Calculated properties

With PET-OMat-S (machine-learned potential), we obtain for ordered Zn<sub>0.5</sub>Cd<sub>0.5</sub>InGaSe<sub>2</sub>Te<sub>2</sub> (C2) a transverse wave speed c<sub>T</sub> in a polycrystalline solid of 1.742 km s⁻¹ and a Debye characteristic temperature from elastic data of 182.7 K.
Calculations on SrIrNiZn (R3m) with GAM (remark: doubtful: it includes the strain energy of another functional's geometry) yield a formation energy per atom of 0.13 eV per atom.
With HSE06, we obtain for v<sub>Cu</sub><sup>0</sup> in intermetallic Ba<sub>2</sub>AgCu (R3m) (28-atom cell) a density of states within about 0.4 eV of the Fermi energy of 0.673 states/eV per atom.
Calculations on Ag<sub>Sb</sub> in Cu<sub>3</sub>SbSe<sub>4</sub> (I-42m) (1 in 4) with r2SCAN yield a density of states within about 0.4 eV of the Fermi energy of 0.457 states/eV per atom.